Simulation summary

compound, space group, system, functional, remark, result
Y₇InO₁₂, No. 6, -, r²SCAN0, -, computed E_gap 5.07 eV
Sc₂HfNbO, No. 123, -, DFT-PBEsol, -, elastic modulus C33 203.6 GPa; elastic modulus C44 91.34 GPa; νH 0.272; polycrystalline longitudinal sound velocity 5.510 km s⁻¹; transverse sound velocity vt of the polycrystalline aggregate 3.085 km s⁻¹; elastic-constant Debye temperature TD 399.6 K
Na2Li2Ca4SbAsP2, Pm, -, hybrid DFT (HSE06), -, formation enthalpy -0.95 eV per atom
MnCo₄Ga₃, No. 166, -, SCAN+rVV10, -, D(E) averaged from about 0.2 eV below to about 0.2 eV above EF 0.540 states/eV per atom; spin polarization near the Fermi level 22.12 %; largest local spin magnetic moment μ_spin 3.331 μB
Cd₃S₂Se, No. 36, -, DFT (r2SCAN), without LO-TO splitting, highest Γ-point phonon frequency 285 cm-1
InAl₂N₃, No. 36, -, PET-OMAD-S (machine-learned potential), -, bulk modulus K 173 GPa
In₆Si₅, No. 167, -, DFT-PBEsol, doubtful: the gap is so narrow that the bands may be crossed or inverted, computed E_gap 0.05 eV
NbHf₂SiC₄, No. 156, constrained to the NbTi₂SiC₄ lattice, DFT (r2SCAN), -, lowest zone-center optical phonon frequency (negative if imaginary) 38.39 cm-1